First-principles data

OH adsorbed on Rh(111), periodic surface cell of 1.01 square nanometres | r2SCAN+rVV10//rev-vdW-DF2 (remark: lies above a mixture of thinner and denser layers in rev-vdW-DF2; the slab's lower magnetic state isn't used) | mean formation energy per adsorbate (6.0 per nm², against H2O(g) and H2(g)) -0.16 eV | mean formation energy per adsorbate (9.9 per nm², against H2O(g) and H2(g)) -0.10 eV | mean formation energy per adsorbate (14.9 per nm², against H2O(g) and H2(g)) 0.20 eV
beta-silicon nitride [P63/m, #176], interstitial oxygen, q = -2 | HSE06 (partly with r2SCAN force constants) + T-matrix (remark: not checked against measurements; the defect's scattering is probably a little low; a weak resonance can come from the cell's size; this method makes the pure crystal's conductivity far too high) | resonant phonon-scattering frequency 5.4 THz
Mo(110), with half a layer of O in threefold hollows (2×1), C atom (bonded to 3 H and N; one of 6 alike) of intact adsorbed ZrCp(NMe2)3, coverage 0.89 per nm² | r2SCAN ΔSCF on r2SCAN+rVV10 geometries (remark: not checked against measurements; at best metastable, as a reacted form is lower) | core-level C 1s binding-energy shift (relative to C bonded to 3 H and N in gaseous ZrCp(NMe2)3, after adding the adsorbate-free surface's work function) -0.34 eV | initial-state part of the C 1s shift (relative to C bonded to 3 H and N in gaseous ZrCp(NMe2)3, after adding the adsorbate-free surface's work function) 1.62 eV | final-state (screening) part of the C 1s shift (relative to C bonded to 3 H and N in gaseous ZrCp(NMe2)3, after adding the adsorbate-free surface's work function) -1.96 eV
monoclinic (P21/c) ZrO2 with Y on 3.12% of the cation sites and Nb on 3.12% of the cation sites, stress-free, one quasi-random Zr30YNbO64 cell | HSE06 on r2SCAN+rVV10 geometries (remark: not checked against measurements) | highest filled level relative to the polar Pca21 phase's (aligned at the anions) -0.01 eV | lowest empty level relative to the polar Pca21 phase's (aligned at the anions) -0.08 eV
reaction W((CH3)3CN)(N(CH3)2)* → W((CH3)3CN)* + N(CH3)2* on W(110) | rev-vdW-DF2 (remark: this method missed its lab check) | activation barrier from the adsorbed reactant 1.25 eV
HF attack on a GeCl3-OGeH3 cluster representing GeO2 with Ge–O bond rupture in aqueous medium, 3 extra explicit H2O, [etchant] = 1 M, associative pathway | r2SCAN-D4/SMD//B3LYP-D4 (remark: this method missed its lab check) | Gibbs energy of the product complex relative to the separated reactants (25 °C) 9.7 kJ/mol
H-terminated Si(100)-(2×1), one H per dimer atom, after substituting Cl for 6.8 H per nm², in-plane supercell area: 1.18 nm2 | r2SCAN+rVV10 | number of broken back bonds in the cell 0.0
H3O⁺-mediated Si–N hydrolysis in the SiN_x cluster model Si(NH2)F2-NH2 in aqueous acid, 3 extra explicit H2O, [etchant] = 1 M, associative pathway | ωB97M-V/SMD//B3LYP-D4 (remark: this method missed its lab check; the change with temperature is unreliable; another path, with a much lower barrier, may be taken instead; ωB97M-V's Si-N barriers are far below those from measured etch rates) | Gibbs energy barrier at 80 °C (largest rise from the reactants or any minimum reached first) 58.1 kJ/mol | log10 of the Eyring rate per bond in s⁻¹ (80 °C, 1 mol/L of etchant) 4.3 | Gibbs energy barrier at 160 °C (largest rise from the reactants or any minimum reached first) 57.6 kJ/mol | log10 of the Eyring rate per bond in s⁻¹ (160 °C, 1 mol/L of etchant) 6.0
amorphous SiO2 slab with an areal density of 4.1 OH per nm², etch step (*O)3Si(OH) + FNO(g) → (*O)3SiF + OH(NO)(g) (FNO replacing OH), Si site with initial Si–O bond lengths of 1.59, 1.61, 1.64 and 1.65 Å, cell area 1.45 nm² | HSE06-D3(BJ)//r2SCAN+rVV10 (remark: not checked against measurements; one patch of a glass that a learned potential made; one site of one small amorphous model; the surface is metastable, as it has a lower form) | adsorption energy before reaction (negative if bound) -0.40 eV | reaction energy (from the separated reactants to the separated products) -0.57 eV | reaction energy (from the separated reactants to the adsorbed products, before desorption) -0.75 eV | desorption energy of the gaseous product 0.18 eV
hydroxylated α-Al2O3 (0001) facet with bridge-bonded OH at a surface concentration of 15.3/nm², O atom (in C6H15O3Si; bonded to C and Si; accepting an H bond from O; one of 3 alike) of the adsorbed product of the step O-H* + Si(OEt)4 → O-Si(OEt)3* + EtOH, areal coverage of 0.73 per square nanometer | r2SCAN on r2SCAN+rVV10 geometries (remark: the product may have lower forms) | Bader charge of O (ground state) -1.39 e | Bader charge of O (with the core hole, counting its charge) -0.79 e | adsorbate's gain of Bader electrons with the core hole (which overstates the charge transfer) 0.13
reaction of adsorbed MoH2 with adsorbed H to form adsorbed MoH and adsorbed H2 on the Si-terminated (110) facet of Mo3Si | r2SCAN+rVV10//rev-vdW-DF2 (remark: the same calculation in rev-vdW-DF2 missed its lab check) | activation barrier from the separately adsorbed reactants 0.30 eV
anatase polymorph of TiO2 doped substitutionally with 1 Gd (for Ti) and interstitially with 1 H per 8 formula units, most favorable arrangement found, no external stress | HSE06 on r2SCAN+rVV10 geometries (remark: the same calculation in r2SCAN+rVV10 missed its lab check; these methods wrongly put other TiO2 phases below rutile) | energy relative to the rutile phase -82.3 meV per formula unit
PdZrSb [Pnma, #62], crystal structure from r2SCAN, cell edges b, a, c in order of increasing length | r2SCAN+SOC | ballistic conductance per area (across the (001) plane) 0.252 ×10¹⁵ S/m² | ballistic conductance per area (across the (100) plane) 0.303 ×10¹⁵ S/m² | ballistic conductance per area (across the (010) plane) 0.222 ×10¹⁵ S/m² | ballistic conductance per area (across the (110) plane) 0.247 ×10¹⁵ S/m² | ballistic conductance per area (across the (101) plane) 0.306 ×10¹⁵ S/m² | ballistic conductance per area (across the (011) plane) 0.229 ×10¹⁵ S/m²
surface-bound MoOCl2 on silicon-terminated Mo5Si3(110) | rev-vdW-DF2 (remark: this method missed its lab check) | adsorption energy (negative if bound) -4.05 eV | formation energy (against Mo(s), HCl(g), H2O(g) and H2(g)) -2.98 eV
amorphous indium gallium zinc oxide with an atomic ratio of In:Ga:Zn = 1:3:2, O atom (bonded to 2 Ga; 1.70 Å from the defect) at interstitial H (charge -1; as a hydroxyl; nearest metals Ga at 2.3 Å, Zn at 2.6 Å, Ga at 2.7 Å, Zn at 2.9 Å and Zn at 3.3 Å) | HSE06 on r2SCAN geometries (remark: such values missed their lab check; a learned potential made the glass; metals trap two of the electrons, and in HSE06 such forms are almost never as stable as charge +1) | quadrupole coupling C_Q of ¹⁷O 4.38 MHz
strontium-doped HfO2 in the polar Pca2_1 phase, Sr on 3.12% of cation sites with compensating V_O on 1.56% of O sites, (111)-oriented film at +1% epitaxial strain, biaxial, one Hf31SrO63 special quasirandom structure, uniform switching through the t-phase | r2SCAN+rVV10 (remark: not checked against measurements; the tetragonal structure is distorted) | switching barrier 62.1 meV per formula unit | energy of the reversed state relative to the start, with the dopants left in place 25.4 meV per formula unit | spontaneous polarization (half the charge switched along c) 47.0 μC/cm² | spontaneous polarization (normal to the film) 27.0 μC/cm²
amorphous indium gallium zinc oxide with an atomic ratio of In:Ga:Zn = 2:1:1, O atom (bonded to 1 In, 1 Ga and 1 Zn; 3.80 Å from the defect) at interstitial H (charge -1; as H on metal; nearest metals Ga at 1.7 Å, Ga at 1.7 Å, Ga at 2.8 Å, Ga at 3.1 Å and Zn at 3.3 Å) | HSE06 on r2SCAN geometries (remark: such values missed their lab check; a learned potential made the glass; usually not the lowest form at this charge) | quadrupole coupling C_Q of ¹⁷O 5.44 MHz
RuO2/GaN/RuO2 stack in short circuit ((0001)-oriented wurtzite film, O-terminated (101) electrodes), 8 cation planes thick, rutile RuO2 strained to fit the film, single domain, planes counted from the interface that the polarization points away from | r2SCAN+rVV10 (remark: not checked against measurements; the electrode is strained by up to 5.2%; an electrode reconstructed; an interface reacted) | mean cation Bader charge in cation plane 7 1.61 e | mean cation Bader charge in cation plane 8 1.57 e
gaseous Mg(OH)(OtBu), name: (tert-butoxo)(hydroxo)magnesium | PBE0-D3(BJ)//ωB97X-D3(BJ) (remark: not checked against measurements) | vertical ionization energy 9.03 eV | adiabatic ionization energy 8.62 eV | adiabatic electron affinity 0.53 eV | anion vertical detachment energy 1.30 eV
CH3NC(CH3)NCH on Al/Rh-terminated RhAl(110) | rev-vdW-DF2 | shortest bond from adsorbate C to surface Rh 2.04 Å | shortest bond from adsorbate N to surface Al 2.03 Å | shortest bond from adsorbate N to surface Rh 2.20 Å | longest C-N bond length within the adsorbate 1.46 Å | C-C bond length within the adsorbate 1.49 Å
amorphous indium gallium zinc oxide with an atomic ratio of In:Ga:Zn = 3:1:1, O atom (bonded to 3 In and 1 Ga; 2.93 Å from the defect) at an O vacancy (charge 0; the missing O was bonded to 2 In and 1 Ga; nearest metals Ga at 1.6 Å, In at 1.9 Å, In at 2.6 Å, In at 3.5 Å and In at 3.7 Å) | r2SCAN (remark: not checked against measurements; a learned potential made the glass; it may ionize in a larger cell; with the core hole its sign may differ) | initial-state O 1s binding-energy shift (relative to its element's mean in the defect-free film) -0.17 eV | initial-state O 1s binding-energy shift (relative to the same atom without the defect) -0.05 eV
copper [Fm-3m, #225] | PBEsol on rescaled r2SCAN geometries (remark: not checked against measurements) | bulk ballistic conductance per area at 300 K (along [100]) 1.12 ×10¹⁵ S/m²
ZrO2 in the tetragonal P42/nmc structure with Sc replacing 6.25% of the cations, charge-balanced by vacancies on 1.56% of the O sites, on a (111) polar-phase template at +3% epitaxial strain, in its own energetically favored orientation, one Zr30Sc2O63 quasirandom configuration | r2SCAN+rVV10 (remark: the tetragonal cell is distorted, and is tetragonal only on average) | density 5.766 g/cm³ | effective polar phonon frequency 253 cm-1
wurtzite ZnO(0001), hydroxylated (5.6 bridging OH nm⁻²), after HCl uptake of 1.8 nm⁻², removal of one surface atom as ZnCl2(g), in-plane supercell area: 1.08 nm2 | rev-vdW-DF2//r2SCAN+rVV10 (remark: not checked against measurements; a rebuilt layer, which a real surface needn't reach; an upper bound; the polar slab has an unscreened field) | removal energy (at the easiest site found, with any ligands taken from the surface) 4.45 eV
B27-titanium monoboride | PBEsol (remark: not checked against measurements) | product ρλ of resistivity and mean free path (constant mean free path, along a) 17.7 ×10⁻¹⁶ Ω m² | product ρλ of resistivity and mean free path (constant mean free path, along b) 5.92 ×10⁻¹⁶ Ω m² | product ρλ of resistivity and mean free path (constant mean free path, along c) 15.3 ×10⁻¹⁶ Ω m² | product ρλ of resistivity and mean free path (constant mean free path, averaged over directions) 10.3 ×10⁻¹⁶ Ω m²
HF-induced Si–O bond scission in Si(CH3)2(OH)–OH (low-k OSG cluster model) in water, 3 extra explicit H2O, [etchant] = 1 M, associative pathway | DLPNO-CCSD(T)/CBS//B3LYP-D4 plus ωB97M-V/SMD solvation (remark: this method missed its lab check) | Gibbs energy barrier at 25 °C (largest rise from the reactants or any minimum reached first) 98.7 kJ/mol | log10 of the Eyring rate per bond in s⁻¹ (25 °C, 1 mol/L of etchant) -4.5
substrate-free ZrO2 film 5 cation layers thick, cut parallel to the (101) plane of the tetragonal P42/nmc crystal, 3.6 × 3.6 × 5.2 Å cell setting, -1.5% equibiaxial strain, adsorbate-free | one-shot HSE06 on r2SCAN+rVV10 orbitals and geometries (remark: this method missed its lab check; the k-mesh can miss a band edge) | ionisation energy (from the bulk band edge, mean of both faces) 8.38 eV
amorphous indium gallium oxide with an atomic In:Ga ratio of 2:1, O atom (bonded to 1 In and 2 Ga; to 1 In and 3 Ga without the defect; 1.83 Å from the defect) at an O vacancy (charge +2; the missing O was bonded to 1 In and 2 Ga; nearest metals Ga at 2.1 Å, In at 2.4 Å, Ga at 2.6 Å, In at 3.3 Å and In at 3.3 Å) | r2SCAN (remark: such values missed their lab check; a learned potential made the glass; the sign means little, as η is near 1) | quadrupole coupling C_Q of ¹⁷O -3.95 MHz | field-gradient asymmetry η 0.98
gas-phase negative ion formation via e⁻ + WFCl → WF⁻ + Cl | r2SCAN-D4//ωB97X-D3(BJ) (remark: not checked against measurements; a ground state's spin is unsure) | thermochemical threshold energy at 0 K 3.50 eV
InGaZnO4 (amorphous, quench rate = 270 K/ps), In atom (with a share of the trapped electrons; neighbours O at 2.09, 2.22, 2.25 and 2.26 Å; nearest metal In at 2.68 Å; 2.05 Å from the defect) at an O vacancy (charge 0; the missing O was bonded to 3 In and 1 Ga; nearest metals In at 1.5 Å, In at 2.1 Å, In at 2.4 Å, Ga at 2.8 Å and In at 3.7 Å) | HSE06 ΔSCF on r2SCAN geometries (remark: not checked against measurements; a learned potential made the glass) | core-level In 3d binding-energy shift (relative to its element's mean in the defect-free film) -0.07 eV
AlPdLi2 [F-43m, #216] | HSE06 (remark: not checked against measurements) | Fermi surface area summed over both spins 37.4 Å⁻² | mean Fermi velocity 10.9 ×10⁵ m/s | density of states at the Fermi level 0.312 states/(eV atom)
reaction AlH2(hfac)* → AlH2* + hfac* on Al-terminated θ-CuAl2(001), hfac: hexafluoroacetylacetonate | r2SCAN+rVV10//rev-vdW-DF2 (remark: the same calculation in rev-vdW-DF2 missed its lab check; DFT didn't follow the whole path) | activation barrier from the adsorbed reactant 0.89 eV | energy of the transition state relative to the gas-phase reactant -2.14 eV